Q: What does ωB97M-V//PBE0-D3(BJ) give for the gas-phase reaction SiH2Cl2 → SiHCl2 + H?
A: The bond dissociation enthalpy, ΔH_298 is 385.5 kJ/mol, the free energy change ΔG for the reaction at 298 K, 1 bar is 348 kJ/mol, the free energy change ΔG for the reaction at 500 K, 1 bar is 323 kJ/mol and the free energy change ΔG for the reaction at 700 K, 1 bar is 296 kJ/mol.